Within r2SCAN, V_O near the a-Al<sub>2</sub>O<sub>3</sub>/a-InGa<sub>3</sub>Zn<sub>2</sub>O<sub>8</sub> interface (2.0 Å into the amorphous Al2O3 from interface 1) (remark: one site in one model; one charge is only metastable; the defect moves or rebonds away from this site; an unsure charge correction; a lower structure may be missing; the same calculation in HSE06 missed its lab check) is found to have a (+2/+1) charge transition level above the VBM of amorphous InGa<sub>3</sub>Zn<sub>2</sub>O<sub>8</sub> of 3.86 eV and a (+2/0) charge transition level above the VBM of amorphous InGa<sub>3</sub>Zn<sub>2</sub>O<sub>8</sub> of 2.76 eV.